formula & symmetry & system & theory & remark & result \\
\hline
AgZnInSe3 & Cm & - & GGA-PBEsol & - & theoretical band gap 0.00 eV \\
ZrTiZnGa & I-4m2 & -1.2% biaxial strain in the (001) plane & v2-sregTM & - & density of states N(E) averaged over approximately E_F ± 0.2 eV 0.792 states/eV per atom; avg. Fermi velocity v_F 3.248 10⁵ m/s \\
C3 Ge6 Si5 & Cm, monoclinic & - & PET-OMAD-S (machine-learned potential) & - & K_0 108 GPa \\
Cu4Ni intermetallic & I4/mmm, tetragonal & - & PET-OMat-S (machine-learned potential) & - & elastic tensor component C44 90.95 GPa; polycrystalline Poisson's ratio ν (Hill average) 0.336; isotropic aggregate V_P 5.068 km s⁻¹; v_t (polycrystal) 2.521 km s⁻¹; θ_D from the mean sound velocity 372.8 K \\
WTi8 intermetallic & I4/mmm, tetragonal & - & PET-OMat-S (machine-learned potential) & - & formation energy per atom 0.07 eV per atom \\
ReMo2Te6 & C2/m & - & rev-vdW-DF2 & doubtful: it includes the strain energy of another functional's geometry & formation energy per atom 0.03 eV per atom \\
ordered Ba0.5Sr0.5In2O4 & Pm, monoclinic & at 8 GPa & LMBJ & - & theoretical band gap 4.44 eV \\
H4 I3 N1 Sn1 & R3, rhombohedral & - & HSE & - & theoretical smallest direct gap 2.327 eV; directional harmonic mean hole mass ⟨1/m_h*⟩⁻¹ 0.362 m_e \\